Computed values

NiTeO4 (#74), at 300 K; r2SCAN+U; median speed (heat carriers along the worst direction) 2.2 km/s; median lifetime (heat carriers along the worst direction) 17 ps
VW3Se8 (#187), at 600 K; r2SCAN+rVV10; median speed (heat carriers along the best direction) 2.2 km/s; median lifetime (heat carriers along the best direction) 20 ps
CaGeSe2 (Pmn21), at 300 K; r2SCAN+rVV10; median speed (heat carriers along the best direction) 1.7 km/s; median lifetime (heat carriers along the best direction) 1.7 ps
AgAl3As2Se2 (#115), at 300 K; r²SCAN; median speed (heat carriers along the best direction) 1.6 km/s; median lifetime (heat carriers along the best direction) 6.1 ps
AgNiPd2O6 (#12), at 300 K; r2SCAN+U; median speed (heat carriers along the best direction) 2.7 km/s; median lifetime (heat carriers along the best direction) 3.5 ps
CrSnF4 (#15), at 300 K; r2SCAN+U; median speed (heat carriers along the best direction) 1.8 km/s; median lifetime (heat carriers along the best direction) 3.2 ps
AlMoO3 (P21/m), at 600 K; r2SCAN+U; median speed (heat carriers along the worst direction) 2.3 km/s; median lifetime (heat carriers along the worst direction) 17 ps
Ba2ScAlTe5 (Cmc21), at 600 K; r2SCAN+rVV10; median speed (heat carriers along the worst direction) 1.1 km/s; median lifetime (heat carriers along the worst direction) 11 ps